Simulation summary

SrPbTi2O6 (space group Pmm2); MACE-MPA-0 (machine-learned potential); modulus of rigidity (Hill average) 37.24 GPa; Hill Young's modulus EH 91.52 GPa; Poisson's ratio from the Hill-averaged bulk and shear moduli 0.229; longitudinal acoustic velocity (polycrystalline average) 4.293 km/s; isotropic aggregate VS 2.546 km/s; θD from elastic constants 347.8 K
B2Te5 (space group I4/m); RPBE; modulus of rigidity (Hill average) 14.13 GPa; Hill Young's modulus EH 31.39 GPa; second-order elastic constant C11 37.87 GPa; second-order elastic constant C12 -13.89 GPa; second-order elastic constant C13 2.30 GPa
YPtGa (space group P-62m); PET-OMat-S (machine-learned potential); modulus of rigidity (Hill average) 34.13 GPa; Hill Young's modulus EH 92.33 GPa; second-order elastic constant C11 153.9 GPa; second-order elastic constant C12 75.98 GPa; second-order elastic constant C13 94.01 GPa; second-order elastic constant C33 111.6 GPa
ordered Sc0.8In0.2N (space group R-3m); PET-MAD-S 1.6 (machine-learned potential); modulus of rigidity (Hill average) 143.8 GPa; Hill Young's modulus EH 346.9 GPa; second-order elastic constant C11 409.6 GPa; second-order elastic constant C12 97.74 GPa; second-order elastic constant C13 87.65 GPa; second-order elastic constant C33 408.4 GPa